Computed values

trigonal CsCrSO6 (#149) (ferromagnetic alignment) was studied in M11, where its magnetization M equals 0.1 μB per atom.

Within HSE06, Ti2WCo3AlGe2 (Pm) is found to have a magnetization M of 0.3 μB per atom.

orthorhombic copper metagermanate (applied [001]–[100] shear of +1.5%) was studied in r2SCAN+D3(BJ), where its magnetization M equals 0.2 μB per atom.

Within HSE06, monoclinic BaGd2Se3 (#12) (biaxially strained by +1.6% in the (100) plane) is found to have a magnetization M of 0.0 μB per atom.

Sm2CrMoO8 (I-4m2) (+3% uniaxial strain along [001]) was studied in HSE06, where its magnetization M equals 1.0 μB per atom.

monoclinic Sr2CoN2O8 (#12) (at 8 GPa) was studied in r²SCAN (remark: doubtful: differences from other cells or methods may come from unequal k-meshes, smearings or other settings), where its magnetization M equals 0.1 μB per atom.

Within HSE06, CuCoP2O7 (C2) (at 16 GPa) (remark: doubtful) is found to have a magnetization M of 0.4 μB per atom.

monoclinic Mn3Pt5 (#10) ((001) biaxial strain, ε∥ = +1%, ε⊥ = 0) was studied in HSE06, where its magnetization M equals 0.0 μB per atom.

Within LDA, monoclinic Ni3Ag2Cu2 (#12) (in the Pd3Ag2Cu2 lattice) is found to have a magnetization M of 0.0 μB per atom.

Within r²SCAN, tetragonal PtRhCo8 (#83) is found to have a magnetization M of 1.7 μB per atom.

Within PBEsol, CaCrH6 (R-3) is found to have a magnetization M of 0.3 μB per atom.

Within HSE06, monoclinic iron(III) antimonate (#5) is found to have a magnetization M of 0.0 μB per atom.